1. ThFe₄Co in P-6m2: r2SCAN meta-GGA shear modulus μ 61 GPa, Young's modulus 160 GPa